Simulation summary

Q: What does TASK give for oxygen vacancy near the SiO₂/Ge(001) interface (Ge side of interface 2, 0.4 Å in, site bound to 2 Ge) (remark: one site in one model; a metastable level in HSE06; the same calculation in HSE06 missed its lab check)?
A: The trap energy ET − EV for the -1/-2 transition, referenced to the Ge valence band is 0.39 eV.

Q: What does HISS give for a Ge vacancy defect near the (001) Ge/GeO₂ interface (Ge side of interface 1, 2.1 Å in, site bound to 4 Ge) (remark: one site in one model; one charge is only metastable; the defect moves or rebonds away from this site; includes a wider rearrangement of the stack; its rebonding leaves an atom further out short of a bond; not converged with the cell's size; the same calculation in HSE06 missed its lab check)?
A: The trap energy ET − EV for the -2/-4 transition, referenced to the Ge valence band is 1.46 eV.

Q: What does r²SCAN give for interstitial H near the Ge(001)/HfO₂ interface (0.5 Å into the Ge from interface 2, the lower (001) face of Ge against HfO2, bonded to 1 O at charge +1, bonded to 1 O at charge -1) (remark: one site in one model; one charge is only metastable; its depth differs with its charge; the same calculation in HSE06 missed its lab check)?
A: The trap energy ET − EV for the +1/0 transition, referenced to the Ge valence band is 2.81 eV.